Calculated properties

| compound | space group | theory | remark | result |
|---|---|---|---|---|
| tetragonal NaTl2TiF6 | #139 | r2SCAN+U shifted to the HSE06 gap | - | calculated absorption threshold measured from the band-gap energy 3.05 eV; photon energy at which the direct absorption coefficient reaches 10 μm⁻¹ 5.96 eV; direct absorption coefficient at 589 nm 0.00 per μm; maximum theoretical PV efficiency for a 0.5-micrometer-thick absorber (direct absorption only) 0.7 % |
| monoclinic BaSc2Si3O10 | #11 | DFT-r2SCAN | - | bulk modulus B0 118 GPa |
| triclinic Pd2PtSn8 | #2 | DFT-r2SCAN | - | number of 5p electrons per tin atom in filled states 2.4; occupied Sn 5p band centre relative to EF -3.18 eV |
| monoclinic NbMn2P12 | #15 | DFT-r2SCAN | - | average Bader volume of Nb 13.7 Å3; average Bader volume of Mn 9.7 Å3; average Bader volume of P 15.9 Å3 |
| orthorhombic Sr2AuZn3 | #69 | DFT-r2SCAN | - | real dielectric function ε1(633 nm) -11; imaginary permittivity ε″ at 633 nm 9.4 |
| tetragonal Sc2CoGa8 | #123 | DFT-r2SCAN | - | nearest-neighbour Co–Ga distance 2.42 Å; nearest-neighbour spacing d(Ga–Ga) 2.58 Å; nearest-neighbour Sc–Ga distance 2.86 Å |
| orthorhombic HfNbMo14 | #65 | DFT-r2SCAN | - | bare plasma frequency ωpl 7.00 eV; root-mean-square Fermi velocity 7.85 ×10⁵ m/s; figure of merit ρ0λ 8.45 ×10⁻¹⁶ Ω m²; minimum unscreened plasma frequency 6.58 eV; ωp,max 7.27 eV; ρ × λ (best axis) 7.79 ×10⁻¹⁶ Ω m² |
| monoclinic Ti3O3N2 | #8 | DFT-r2SCAN | - | elastic constant C46 0.1 GPa |
| ScMnFe | Imma | DFT-r2SCAN | - | DOS at the Fermi level 1.05 per eV per atom |
| monoclinic Mg2Ir2Zn3 | #12 | DFT-r2SCAN | - | interband contribution to ε2 at 3 eV 11; interband contribution to ε2 at 5 eV 11 |
| orthorhombic Sr2Au5Si3 | #72 | DFT-r2SCAN | - | electric field gradient (EFG) Vzz at strontium nuclei 0.91 ×10²¹ V/m²; electric field gradient asymmetry η at the strontium nucleus 0.76; size of the Sr NMR quadrupolar coupling CQ 6.74 MHz; highest-frequency Sr NQR line 1.07 MHz |
| tetragonal CaRuRhAs2 | #119 | DFT-r2SCAN | - | interband contribution to ε2 at 3 eV 9.2; interband contribution to ε2 at 5 eV 8.7 |
| monoclinic TiMo2Te6 | #12 | r2SCAN+rVV10 | - | number of 3d electrons per titanium atom in filled states 2.8; occupied Ti 3d band centre relative to EF -2.33 eV; number of 4d electrons per molybdenum atom in filled states 5.4; occupied Mo 4d band centre relative to EF -2.58 eV; number of 5s electrons per tellurium atom in filled states 1.8; occupied Te 5s band centre relative to EF -11.35 eV |
| Na2SrVCl6 | R3 | r2SCAN+U+rVV10 | - | average electron effective mass 6.90 m_0 |
| monoclinic Hf2GeSi | #11 | DFT-r2SCAN | - | bare plasma frequency ωpl 2.69 eV; root-mean-square Fermi velocity 5.27 ×10⁵ m/s; figure of merit ρ0λ 37.2 ×10⁻¹⁶ Ω m²; minimum unscreened plasma frequency 2.52 eV; ωp,max 2.80 eV; ρ × λ (best axis) 34.1 ×10⁻¹⁶ Ω m² |
| KBaAmO4 | I4mm | DFT-r2SCAN | - | conduction-band effective mass parallel to the ab plane 4.5 m_0 |
| monoclinic Ni3Pt2Cu2 | #12 | DFT-r2SCAN | metallic, and in good metals electrons carry most of the heat | Pugh's ratio B/G 2.76; longitudinal elastic wave velocity (vl) 4.71 km s⁻¹; shear wave velocity 2.33 km s⁻¹; Debye sound velocity vD 2.61 km s⁻¹; Debye temperature θD 337 K; lower limit of lattice thermal conductivity 0.98 W/m-K |
| tetragonal LaNiAs2 | #119 | DFT-r2SCAN | - | interband contribution to ε2 at 3 eV 9.9; interband contribution to ε2 at 5 eV 8.9 |
| Ca2Zn4GeSi3 | P-4m2 | DFT-r2SCAN | - | unscreened Drude ħω_p 4.82 eV; minimum principal-axis bare plasma energy ħω_p,min 1.68 eV; ħω of the lowest plasmon 14.33 eV; αs (opaque sample) 45 %; light transmittance τv of a 10 nm layer 20 %; bandwidth of hyperbolic dispersion 0.40 eV |
| orthorhombic LaMgGa | #62 | DFT-r2SCAN | - | CIELAB lightness 80; redness (a*) -2; b* value -1; CIELAB chroma C* 2 |
| monoclinic Zn2Ti3O8 | #12 | DFT-r2SCAN | - | elastic constant C11 207 GPa; elastic constant C12 113 GPa; elastic constant C13 115 GPa; elastic constant C22 340 GPa; elastic constant C23 110 GPa; elastic constant C33 258 GPa |
| orthorhombic BaLaCuS3 | #62 | r2SCAN+rVV10 | - | electron DOS mass mde 0.79 m_0; effective density of states in the conduction band at 300 K 1.7e+19 cm⁻³; energy difference between the first and second conduction bands 0.15 eV; hole effective mass mp* 2.1 m_0; hole density-of-states effective mass 3.6 m_0; valence band effective density of states Nv at 300 K 1.7e+20 cm⁻³ |
| monoclinic C3H6N4O5 | #14 | r2SCAN+rVV10 | - | electron effective mass along a direction 3° from [100] 5.7 m_0; me* along b 8.1 m_0; me* (3° from c*) 27 m_0 |
| orthorhombic YNi | #63 | DFT-r2SCAN | - | average Bader volume of Y 16.9 Å3; average Bader volume of Ni 23.3 Å3 |